With GGA-PBEsol, we obtain for Pd4InGaAl4 (C2/m) (-2% uniaxial strain along [001]) a density of states N(E) averaged over approximately E_F ± 0.2 eV of 0.254 states/eV per atom, a total energy per atom referenced to zero strain of 3.101 meV atom⁻¹ and a uniaxial normal stress (compression negative) of -3.057 GPa. With GGA-PBEsol, we obtain for VMoAs2 (P-3m1) (on the lattice of VMoP2) a density of states N(E) averaged over approximately E_F ± 0.2 eV of 0.490 states/eV per atom, a mean Fermi velocity ⟨v_F⟩ of 3.838 10⁵ m/s, a Drude plasma energy ħω_p averaged over directions of 4.079 eV, a free-carrier plasma energy in the ab plane of 3.949 eV, an intraband plasma energy for polarisation parallel to the c axis of 4.326 eV and a direction-averaged ρλ of 13.22 10⁻¹⁶ Ω m². Calculations on Ni3PdSi4 (Amm2, No. 38) (+2% biaxial strain in the (100) plane, other dimensions held) with GGA-PBEsol yield a density of states N(E) averaged over approximately E_F ± 0.2 eV of 0.293 states/eV per atom, a total energy per atom referenced to zero strain of 11.79 meV atom⁻¹ and a direction-averaged in-plane stress σ_ip (positive for tension) of 7.421 GPa. Calculations on NiAs-type ScTe (+2% biaxial strain in the (11-20) plane) with OFR2 yield a density of states N(E) averaged over approximately E_F ± 0.2 eV of 0.824 states/eV per atom, a mean Fermi velocity ⟨v_F⟩ of 3.001 10⁵ m/s, a total energy per atom referenced to zero strain of 7.320 meV atom⁻¹ and a direction-averaged in-plane stress σ_ip (positive for tension) of 2.420 GPa. With BEEF-vdW, we obtain for Ti2Al (I4/mmm) a density of states N(E) averaged over approximately E_F ± 0.2 eV of 0.666 states/eV per atom, a mean Fermi velocity ⟨v_F⟩ of 3.079 10⁵ m/s, a Drude plasma energy ħω_p averaged over directions of 3.421 eV, a free-carrier plasma energy in the ab plane of 4.060 eV, an intraband plasma energy for polarisation parallel to the c axis of 1.460 eV and a direction-averaged ρλ of 15.74 10⁻¹⁶ Ω m². With MS-B86bl, we obtain for Ir2MgTa (Pmmm, No. 47) a density of states N(E) averaged over approximately E_F ± 0.2 eV of 0.443 states/eV per atom and a mean Fermi velocity ⟨v_F⟩ of 5.640 10⁵ m/s. Calculations on ordered YTaGe0.5Si0.5 (P4mm, No. 99) with SCAN yield a density of states N(E) averaged over approximately E_F ± 0.2 eV of 0.951 states/eV per atom. With HSE, we obtain for AgSb2 (P-3m1, No. 164) a density of states N(E) averaged over approximately E_F ± 0.2 eV of 0.385 states/eV per atom. Calculations on HfMo4Sc (F-43m, No. 216) with vdW-DF yield a density of states N(E) averaged over approximately E_F ± 0.2 eV of 0.743 states/eV per atom. With rev-vdW-DF2, we obtain for InLa2Sn (P4/mmm, No. 123) a density of states N(E) averaged over approximately E_F ± 0.2 eV of 0.858 states/eV per atom and a mean Fermi velocity ⟨v_F⟩ of 3.000 10⁵ m/s. With r²SCAN, we obtain for TiP-type AsZr (P63/mmc, No. 194) (+1.8% shear strain between [11-20] and [0001]) a density of states N(E) averaged over approximately E_F ± 0.2 eV of 0.324 states/eV per atom, a total energy per atom referenced to zero strain of 2.356 meV atom⁻¹ and a shear stress of 2.046 GPa. With rSCAN, we obtain for Mg3Y4Al (P4/mmm) a density of states N(E) averaged over approximately E_F ± 0.2 eV of 0.871 states/eV per atom. Calculations on Al3CuPtTi (Pmm2, No. 25) with GGA-PBEsol yield a density of states N(E) averaged over approximately E_F ± 0.2 eV of 0.504 states/eV per atom, a G_Hill of 50.83 GPa, an isotropic Young's modulus in the Voigt–Reuss–Hill (VRH) scheme of 133.9 GPa, a Drude plasma energy ħω_p averaged over directions of 3.512 eV, a direction-averaged ρλ of 16.97 10⁻¹⁶ Ω m² and a VRH Poisson's ratio of 0.317. Calculations on Mg2PtCu (I4/mmm) (on the lattice of Mg2PtPd) with SCAN+rVV10 yield a density of states N(E) averaged over approximately E_F ± 0.2 eV of 0.319 states/eV per atom and a mean Fermi velocity ⟨v_F⟩ of 9.684 10⁵ m/s. With DFT-LDA, we obtain for ZrNi2Si2 (I4/mmm) (at 2.5 GPa) a density of states N(E) averaged over approximately E_F ± 0.2 eV of 0.563 states/eV per atom. With optB88-vdW, we obtain for La3ZnIn2 (P4/mmm) a density of states N(E) averaged over approximately E_F ± 0.2 eV of 0.930 states/eV per atom. Calculations on Au4ScSn (P6/mmm, No. 191) (on the lattice of YAu4Sn) with r²SCAN yield a density of states N(E) averaged over approximately E_F ± 0.2 eV of 0.421 states/eV per atom. With r²SCAN, we obtain for CoNiSc2Zn2Zr2 (I4mm, No. 107) (at 2 GPa) (remark: doubtful: the average over energy may be far from the value at the Fermi level itself, and can even change the other way) a density of states N(E) averaged over approximately E_F ± 0.2 eV of 0.756 states/eV per atom. Calculations on Y3Ru2In (P4/mmm) (-2% biaxial strain in the (110) plane) with WC yield a density of states N(E) averaged over approximately E_F ± 0.2 eV of 0.541 states/eV per atom. With r²SCAN, we obtain for InMo3 (P4/mmm, No. 123) (on the lattice of Ta3In) a density of states N(E) averaged over approximately E_F ± 0.2 eV of 0.663 states/eV per atom and a mean Fermi velocity ⟨v_F⟩ of 3.445 10⁵ m/s. With DFT-LDA, we obtain for AgCu2Ga (P-6m2) (on the lattice of AgCu2Al) a density of states N(E) averaged over approximately E_F ± 0.2 eV of 0.215 states/eV per atom and a mean Fermi velocity ⟨v_F⟩ of 9.836 10⁵ m/s. With DFT-LDA, we obtain for OSZr2 (P63/mmc, No. 194) a density of states N(E) averaged over approximately E_F ± 0.2 eV of 0.354 states/eV per atom. Calculations on β-MoGe2 (I4/mmm) (-3.6% uniaxial strain along [100], other dimensions held) with MS-PBEl yield a density of states N(E) averaged over approximately E_F ± 0.2 eV of 0.214 states/eV per atom, a mean Fermi velocity ⟨v_F⟩ of 4.132 10⁵ m/s, a total energy per atom referenced to zero strain of 20.59 meV atom⁻¹ and a uniaxial normal stress (compression negative) of -12.19 GPa. Calculations on BaLa2RuY (P4/mmm, No. 123) with HISS+SOC yield a density of states N(E) averaged over approximately E_F ± 0.2 eV of 0.784 states/eV per atom.